Computed values

crystal & space group & theory & result \\
\hline
orthorhombic Fe$_2$SiS$_4$ & Pnma & r2SCAN & shortest Si–S bond length 2.12 Å; shortest Fe–S bond length 2.42 Å \\
monoclinic Li$_2$CaCeS$_4$ & P2/m & r2SCAN & shortest Li–S bond length 2.66 Å; shortest Ce–S bond length 2.68 Å; shortest Ca–S bond length 2.80 Å \\
Ca2Pd5Cu5 & Pmmm & r2SCAN & shortest Cu–Cu distance 2.51 Å; shortest Pd–Cu bond length 2.59 Å; shortest Ca–Pd bond length 2.88 Å \\
orthorhombic VCoAs & Pnma & r2SCAN & shortest Co–As bond length 2.30 Å; shortest V–As bond length 2.53 Å \\